DFT results

vdW-DF2 gives cubic MgO in #225 a TO phonon wavenumber at the Brillouin zone centre of 350 cm-1. In the lab, it shows a zone-centre TO phonon of 401 cm⁻¹ (cubic).